Simulation summary

Formula  Space group  System  Functional  Remark  Result
wurtzite AlN with Ca on 8.33% of the cation sites and Zr on 8.33% of the cation sites  -  stress-free, one quasi-random Al40Ca4Zr4N48 cell  HSE06  not checked against measurements  a lattice parameter 3.208 Å; unit-cell parameter c 5.042 Å
bare amorphous Al2O3  -  surface O atom (bonded to 2 Al; 3.7 Å below the adsorbate-free surface's top heavy atom) beside reacted H2O (split into OH (on Al) and H (on O)), coverage 0.90 per nm²  r2SCAN on r2SCAN+rVV10 geometries  one small patch, and a learned potential made the glass; other products may be lower  ground-state Bader charge of O -1.63 e; O Bader charge (core-hole state, incl. hole charge) -0.90 e
gaseous Cu(OAc)  -  -  PBE0-D3(BJ)  -  shortest Cu-O distance, centre to ligand 2.041 Å; maximum centre–ligand Cu–O bond distance 2.044 Å; IAO charge on the central Cu 0.69 e; Bader charge of the central Cu atom 0.68 e
O_i near the a-SiO<sub>2</sub>/a-InGaZnO<sub>4</sub> interface  -  1.6 Å into the amorphous SiO2 from interface 2, bonded to 2 O at charge +2, bonded to 2 Si at charge -2  TASK  one site in one model; one charge is only metastable; its depth differs with its charge; the same calculation in HSE06 missed its lab check  E<sub>t</sub> − E<sub>v</sub> (+2/+1), a-InGaZnO<sub>4</sub> -1.91 eV
bare TiN(100)  -  reaction [C4H9S]* + W(CO)6 → [C4H9S]W(CO)5* + CO at a full inhibitor layer of butanethiol (bound by BuSH → C4H9S* + ½ H2; 5.6 per nm²), less one molecule per cell,, 1.78 nm² cell, gas at 10 Pa  transition-state theory on optB88-vdW//r2SCAN+rVV10  not checked against measurements; a higher saddle may lie on the way; a structure isn't fully relaxed; an unconfirmed saddle; the reference layer relaxed to a lower form; with estimated vibrations  Arrhenius activation energy for reaction from the adsorbed state (250 °C) 2.99 eV; log k (base 10, k in s⁻¹) for the surface reaction from the adsorbed state at 250 °C -18.1
P atom occupying the N lattice site of a freestanding h-BN single layer  -  -  dielectric-dependent range-separated hybrid r2SCAN  -  stable charge state at midgap Fermi level 0.00 e; largest stable q (signed) 0.00 e; q<sub>min</sub> (stable charge states) -1 e
the bcc W(001) / 4 atomic planes of rock-salt TiN(001) / bcc W(001) junction  -  listed from the bottom up, strained by up to 2.9%, close-packed rows parallel  r2SCAN  an idealized interface  electrons lost per unit area by the lower W (Bader analysis, negative if gained) 0.5 e/nm²; Q<sub>Bader</sub>/A of the TiN -1.1 e/nm²; net sheet charge density of the upper W (Bader partitioning) 0.5 e/nm²
layered hexagonal (held flat) AlN with Yb on 25% of the cation sites  -  stress-free, one quasi-random Al36Yb12N48 cell  PBEsol  not checked against measurements  total energy relative to the wurtzite structure 164.5 meV per formula unit
indium gallium zinc oxide  P2/m, no. 10  O interstitial, with its cations ordered, net spin 1 μB at charge -1 and 0 μB at charge -2  DD-r2SCAN  one charge is never the lowest (negative U); such barriers missed their lab check, and real ones can be far lower  height of the crossing point above the initial-state minimum in the configuration coordinate diagram, electron capture at q = -1 0.06 eV; E<sub>b</sub> (Marcus), electron capture, q = -1 0.03 eV
gaseous CoCl(CO)  -  name: carbonylchlorocobalt  ωB97M-V without VV10//ωB97X-D3(BJ)  -  permanent dipole moment (PDM) 4.01 D
SiH<sub>2</sub>(GeH<sub>3</sub>)-GeH<sub>3</sub> + HO<sub>2</sub>⁻ reaction in aqueous solution (Si–Ge bond oxidation, SiGe cluster model)  -  3 further explicit waters, etchant at 1 mol/L, multistep oxidation  ωB97M-V/SMD//B3LYP-D4  this method missed its lab check  G(reactant complex) − G(separated reactants) at 25 °C 20.2 kJ/mol; relative Gibbs energy of TS1 (Si-O formation, 25 °C, separated reactants taken as zero) 28.6 kJ/mol; G(adduct intermediate) − G(separated reactants) at 25 °C 15.9 kJ/mol; free energy of the second transition state (formation of the Ge-O bond with cleavage of the Si-Ge and O-O bonds) with respect to the isolated reactants at 25 °C 57.0 kJ/mol; ΔG<sub>PC</sub> relative to isolated reactants (T = 25 °C) -415.1 kJ/mol
amorphous InGaZnO_x (In/Ga/Zn molar ratio 4/2/3)  -  16 Ga atoms, defect-free, quenched sample 5  r2SCAN  such values missed their lab check; a learned potential made the glass  mean absolute ⁷¹Ga quadrupolar coupling constant C_Q over all sites 14.5 MHz; mean absolute ⁷¹Ga quadrupolar coupling constant C_Q over the 13 sites coordinated by 4 O atoms 15.7 MHz; mean absolute ⁷¹Ga quadrupolar coupling constant C_Q over the 3 sites coordinated by 5 O atoms 9.10 MHz
isolated neutral Cl–Ar atom pair  -  lowest electronic state found, spin-unrestricted  scalar-relativistic r2SCAN  -  S² expectation value at an internuclear distance of 0.15 Å 3.75; S² expectation value at an internuclear distance of 0.2 Å 3.75; S² expectation value at an internuclear distance of 0.25 Å 3.75; S² expectation value at an internuclear distance of 0.3 Å 3.75; S² expectation value at an internuclear distance of 0.35 Å 0.75; S² expectation value at an internuclear distance of 0.4 Å 0.75
dissociative electron attachment to gas-phase NbFCl<sub>4</sub> yielding F⁻ and NbCl<sub>4</sub>  -  -  r2SCAN-D4//ωB97X-D3(BJ)  not checked against measurements  thermochemical onset at 0 K 1.47 eV
amorphous InGaZnO_x (In/Ga/Zn molar ratio 2/2/1)  -  O atom (bonded to 2 In and 1 Zn; 3.60 Å from the defect) at interstitial H (charge -1; as H on metal; nearest metals In at 1.9 Å, In at 2.0 Å, In at 2.8 Å, In at 3.1 Å and In at 3.4 Å)  HSE06 on r2SCAN geometries  such values missed their lab check; a learned potential made the glass; usually not the lowest form at this charge  ¹⁷O quadrupole coupling C_Q (eQV_zz/h) 6.77 MHz
TiO<sub>2</sub> (anatase, 8 f.u. cell, 4 Sn in place of Ti)  -  one quasi-random cell, stress-free  HSE06 on r2SCAN+rVV10 geometries  the same calculation in r2SCAN+rVV10 missed its lab check; these methods wrongly put other TiO2 phases below rutile  ΔE vs. rutile 46.3 meV per formula unit
carborundum  P6<sub>3</sub>mc, no. 186  As_C at a triple Shockley stacking fault (3SSF) of type (5,3) on (0001), 4H polytype, Zhdanov numbers counted towards the Si face, charge +1, relative to its cubic site in the bulk on the polar fault's lower-energy side  HSE06 on r2SCAN geometries (VASP)  not checked against measurements; uncertain by about 0.01 eV from the potential step across the fault  site energy ΔE in a cubic stacking environment, 0.9 Å from the centre of the planar defect towards the cation-terminated face 0.240 eV; E<sub>site</sub> (cubic stacking, 1.6 Å from the fault midplane toward the anion face) 0.174 eV; E<sub>site</sub> (cubic stacking, 4.1 Å from the fault midplane toward the anion face) 0.108 eV
half-reaction [Fe(OH)<sub>2</sub>(H<sub>2</sub>O)<sub>4</sub>]⁺(aq) + H⁺(aq) + e⁻ → [Fe(OH)(H<sub>2</sub>O)<sub>5</sub>]⁺(aq)  -  -  PBE0-D3(BJ)/SMD//B3LYP-D4 with no outer waters  the same calculation in ωB97M-V/SMD missed its lab check; the method's mean absolute error on like measurements is 0.38 V  E° vs SHE 0.88 V
vapor-phase MoCl<sub>2</sub>(CO)<sub>2</sub> splitting into neutral MoCl<sub>2</sub>(CO) and CO fragments  -  -  r2SCAN-D4//ωB97X-D3(BJ)  not checked against measurements; a ground state's spin is unsure  bond dissociation energy at 0 K 2.13 eV
gas-phase dissociation SnMe(NH2) → Sn(NH2) + CH3  -  -  r2SCAN-D4//ωB97X-D3(BJ)  not checked against measurements  bond dissociation energy at 0 K 2.26 eV
isolated neutral F–Sr atom pair  -  lowest electronic state found, the interaction energy over the bare nuclei's repulsion  scalar-relativistic r2SCAN  not checked against measurements  screening function at an interatomic distance of 1 Å 0.0100; screening function at an interatomic distance of 1.1 Å 0.00665; screening function at an interatomic distance of 1.2 Å 0.00426; screening function at an interatomic distance of 1.3 Å 0.00248; screening function at an interatomic distance of 1.4 Å 0.00109; screening function at an interatomic distance of 1.5 Å 1.35e-05
α-quartz silicon(IV) oxide  -  pair made of a C-for-Si substitution and a vacancy on the O sublattice, charge +1, spin 1/2, about C1 symmetry, nucleus: Si with 3 O at 1.62 Å, with the most spin  PBEsol on HSE06 geometries  this charge is never the stable one; the isotropic part lacks core polarization  isotropic hyperfine constant a(²⁹Si) -1060 MHz; anisotropic part b of the silicon-29 hyperfine interaction (where A∥ = a + 2b) -52.4 MHz
polar orthorhombic (Pca21) HfO2 with Gd on 12.5% of the cation sites and Ta on 12.5% of the cation sites  -  stress-free, one quasi-random Hf24Gd4Ta4O64 cell, single domain, axis 1 the long one and 3 along the polarization as counted from fluorite  HSE06  not checked against measurements  piezoelectric coefficient e<sub>33</sub> -1.66 C/m²; piezoelectric coefficient e<sub>31</sub> -2.52 C/m²; piezoelectric coefficient e<sub>32</sub> -1.66 C/m²; piezoelectric coefficient e<sub>15</sub> -0.41 C/m²; piezoelectric coefficient e<sub>24</sub> 0.60 C/m²
aluminium  Fm-3m, no. 225  (111) cleavage through a layer of interstitial H, 29.04 H per nm² or 2 per primitive cell of the plane, neutral cell, cut between atomic planes 2.30 Å apart  RPBE on rescaled r2SCAN geometries  the guests by themselves already part the crystal  change in relaxed work of separation per H atom (bulk-to-surface segregation energy, negative if embrittling) -0.61 eV; change in relaxed work of separation ΔW<sub>sep</sub>/W<sub>sep</sub>,0 relative to the pure crystal -180.3 %